First-principles data

Calculations on C1 O1 Ti2 [#164] with DFT-PBEsol yield an elastic constant C33 of 378.9 GPa, an elastic constant C44 of 153.3 GPa, a polycrystalline Poisson's ratio ν (Hill average) of 0.271, a longitudinal wave velocity of the polycrystalline aggregate of 8.755 km/s, an isotropic aggregate VS of 4.910 km/s and a Debye temperature from elastic constants of 761.7 K.

With DFT-PBEsol, we obtain for Rb1 Sb1 Sn1 [#160] an elastic constant C33 of 39.81 GPa, an elastic constant C44 of 13.78 GPa, a polycrystalline Poisson's ratio ν (Hill average) of 0.246, a longitudinal wave velocity of the polycrystalline aggregate of 2.971 km/s, an isotropic aggregate VS of 1.724 km/s and a Debye temperature from elastic constants of 169.3 K.

With DFT-PBEsol, we obtain for Al3 Ba2 Si1 [#187] an elastic constant C33 of 67.43 GPa, an elastic constant C44 of 31.31 GPa, an orientationally averaged unscreened plasma frequency of 3.049 eV, a free-carrier plasma energy in the ab plane of 3.633 eV, an intraband plasma energy for polarisation parallel to the c axis of 1.227 eV and a direction-averaged resistivity scaling figure of merit (ρ0λ) of 22.68 10⁻¹⁶ Ω m².

With DFT-PBEsol, we obtain for Cu1 Mo2 Nb1 Ru2 [#99] an elastic constant C33 of 328.4 GPa, an elastic constant C44 of 124.9 GPa, an orientationally averaged unscreened plasma frequency of 6.639 eV, a free-carrier plasma energy in the ab plane of 7.366 eV, a direction-averaged resistivity scaling figure of merit (ρ0λ) of 5.816 10⁻¹⁶ Ω m² and a basal-plane resistivity scaling figure of merit (ρ0λ) of 4.510 10⁻¹⁶ Ω m².

With DFT-PBEsol, we obtain for Ga1 La1 Zn3 [#107] an elastic constant C33 of 119.0 GPa, an elastic constant C44 of 56.65 GPa, an orientationally averaged unscreened plasma frequency of 5.236 eV, a free-carrier plasma energy in the ab plane of 5.127 eV, an intraband plasma energy for polarisation parallel to the c axis of 5.447 eV and a direction-averaged resistivity scaling figure of merit (ρ0λ) of 13.39 10⁻¹⁶ Ω m².

Calculations on Ag2 Ba3 Mg1 [#123] with DFT-PBEsol yield an elastic constant C33 of 35.33 GPa, an elastic constant C44 of 15.18 GPa, an orientationally averaged unscreened plasma frequency of 3.687 eV, a free-carrier plasma energy in the ab plane of 3.554 eV, an intraband plasma energy for polarisation parallel to the c axis of 3.938 eV and a direction-averaged resistivity scaling figure of merit (ρ0λ) of 17.53 10⁻¹⁶ Ω m².

With DFT-PBEsol, we obtain for P1 Pt5 Ti1 [#123] an elastic constant C33 of 359.0 GPa, an elastic constant C44 of 65.02 GPa, a polycrystalline Poisson's ratio ν (Hill average) of 0.364, a longitudinal wave velocity of the polycrystalline aggregate of 4.568 km/s, an isotropic aggregate VS of 2.115 km/s and a Debye temperature from elastic constants of 287.8 K.

Calculations on Al1 Li1 Se4 Si1 [#82] with DFT-PBEsol yield an elastic constant C33 of 44.64 GPa, an elastic constant C44 of 29.09 GPa, a polycrystalline Poisson's ratio ν (Hill average) of 0.260, a longitudinal wave velocity of the polycrystalline aggregate of 3.701 km/s, an isotropic aggregate VS of 2.107 km/s and a Debye temperature from elastic constants of 243.6 K.

With DFT-PBEsol, we obtain for As1 Ba1 [#187] an elastic constant C33 of 52.88 GPa, an elastic constant C44 of 17.03 GPa, a polycrystalline Poisson's ratio ν (Hill average) of 0.299, a longitudinal wave velocity of the polycrystalline aggregate of 3.381 km/s, an isotropic aggregate VS of 1.811 km/s and a Debye temperature from elastic constants of 184.4 K.

Calculations on Ag1 Ca1 Ni1 Si2 [#119] with HSE12s yield an elastic constant C33 of 162.5 GPa, an elastic constant C44 of 46.53 GPa, a polycrystalline Poisson's ratio ν (Hill average) of 0.311, a longitudinal wave velocity of the polycrystalline aggregate of 5.492 km/s, an isotropic aggregate VS of 2.877 km/s and a Debye temperature from elastic constants of 371.5 K.

With DFT-PBEsol, we obtain for Nb5 Ta2 Ti1 [#139] an elastic constant C33 of 256.9 GPa, an elastic constant C44 of 41.44 GPa, a polycrystalline Poisson's ratio ν (Hill average) of 0.381, a longitudinal wave velocity of the polycrystalline aggregate of 4.832 km/s, an isotropic aggregate VS of 2.118 km/s and a Debye temperature from elastic constants of 274.9 K.

With DFT-PBEsol, we obtain for Mo1 Ta7 [#123] an elastic constant C33 of 311.0 GPa, an elastic constant C44 of 65.07 GPa, a polycrystalline Poisson's ratio ν (Hill average) of 0.356, a longitudinal wave velocity of the polycrystalline aggregate of 4.333 km/s, an isotropic aggregate VS of 2.047 km/s and a Debye temperature from elastic constants of 265.2 K.

Calculations on Al1 Cu2 Ga1 Se4 [#121] with vdW-DF-cx yield an elastic constant C33 of 86.48 GPa, an elastic constant C44 of 29.30 GPa, a polycrystalline Poisson's ratio ν (Hill average) of 0.349, a longitudinal wave velocity of the polycrystalline aggregate of 4.420 km/s, an isotropic aggregate VS of 2.127 km/s and a Debye temperature from elastic constants of 253.6 K.

With DFT-PBEsol, we obtain for Al5 Ti2 Zr1 [#139] an elastic constant C33 of 210.2 GPa, an elastic constant C44 of 103.0 GPa, a polycrystalline Poisson's ratio ν (Hill average) of 0.205, a longitudinal wave velocity of the polycrystalline aggregate of 7.449 km/s, an isotropic aggregate VS of 4.536 km/s and a Debye temperature from elastic constants of 587.4 K.

Calculations on C1 Ge3 Pb4 [#115] with DFT-PBEsol yield an elastic constant C33 of 65.51 GPa, an elastic constant C44 of 25.64 GPa, a polycrystalline Poisson's ratio ν (Hill average) of 0.333, a longitudinal wave velocity of the polycrystalline aggregate of 3.061 km/s, an isotropic aggregate VS of 1.533 km/s and a Debye temperature from elastic constants of 168.6 K.

With DFT-PBEsol, we obtain for Sr2CuZnO4 [P4/mmm] an elastic constant C33 of 126.7 GPa, an elastic constant C44 of 11.30 GPa and a polycrystalline Poisson's ratio ν (Hill average) of 0.332.

Calculations on ZrNi2Ag3 [P6/mmm] with DFT-PBEsol yield an elastic constant C33 of 231.5 GPa, an elastic constant C44 of 43.63 GPa, a polycrystalline Poisson's ratio ν (Hill average) of 0.337, a longitudinal wave velocity of the polycrystalline aggregate of 4.861 km/s, an isotropic aggregate VS of 2.408 km/s and a Debye temperature from elastic constants of 318.1 K.

Calculations on As1 Au1 Ba2 [#166] with DFT-PBEsol yield an elastic constant C33 of 26.96 GPa, an elastic constant C44 of 22.69 GPa, a polycrystalline Poisson's ratio ν (Hill average) of 0.291, a longitudinal wave velocity of the polycrystalline aggregate of 2.696 km/s, an isotropic aggregate VS of 1.463 km/s and a Debye temperature from elastic constants of 147.5 K.

With DFT-PBEsol, we obtain for Ga5 Y1 Zn1 [#123] an elastic constant C33 of 109.6 GPa, an elastic constant C44 of 33.88 GPa, a polycrystalline Poisson's ratio ν (Hill average) of 0.321, a longitudinal wave velocity of the polycrystalline aggregate of 4.089 km/s, an isotropic aggregate VS of 2.098 km/s and a Debye temperature from elastic constants of 264.8 K.

Experiment gives GaP (F-43m) a Poisson's ratio of 0.31 (single crystal), a longitudinal speed of sound of 6.32 km/s (298 K) and a transverse speed of sound of 3.75 km/s. Experiment gives GaP (zincblende, F-43m) a Knoop hardness of 945 kgf/mm². With DFT-r2SCAN, we obtain for gallium(III) phosphide [#136] an elastic constant C33 of 178.5 GPa, an elastic constant C44 of 44.84 GPa, a polycrystalline Poisson's ratio ν (Hill average) of 0.278, a theoretical Vickers hardness (Hv, empirical model) of 6.399 GPa, a longitudinal wave velocity of the polycrystalline aggregate of 5.937 km/s and an isotropic aggregate VS of 3.290 km/s.

With DFT-PBEsol, we obtain for CaPdCuGa2 [I-4m2] an elastic constant C33 of 111.3 GPa, an elastic constant C44 of 20.97 GPa, an orientationally averaged unscreened plasma frequency of 6.077 eV, a free-carrier plasma energy in the ab plane of 6.113 eV, an intraband plasma energy for polarisation parallel to the c axis of 6.004 eV and a direction-averaged resistivity scaling figure of merit (ρ0λ) of 10.32 10⁻¹⁶ Ω m².

With DFT-PBEsol, we obtain for potassium hexafluoroantimonate(V) [#148] an elastic constant C33 of 24.41 GPa, an elastic constant C44 of 6.45 GPa, a polycrystalline Poisson's ratio ν (Hill average) of 0.296, a longitudinal wave velocity of the polycrystalline aggregate of 2.455 km/s, an isotropic aggregate VS of 1.322 km/s and a Debye temperature from elastic constants of 175.6 K.

With SG4, we obtain for As1 O6 Pb1 Pt1 [#149] an elastic constant C33 of 82.20 GPa, an elastic constant C44 of 50.84 GPa, a polycrystalline Poisson's ratio ν (Hill average) of 0.269, a longitudinal wave velocity of the polycrystalline aggregate of 4.493 km/s, an isotropic aggregate VS of 2.524 km/s and a Debye temperature from elastic constants of 358.2 K.

With DFT-PBEsol, we obtain for MgRh3B [P63/mmc] an elastic constant C33 of 245.4 GPa, an elastic constant C44 of 50.78 GPa, a polycrystalline Poisson's ratio ν (Hill average) of 0.342, a longitudinal wave velocity of the polycrystalline aggregate of 5.603 km/s, an isotropic aggregate VS of 2.744 km/s and a Debye temperature from elastic constants of 389.7 K.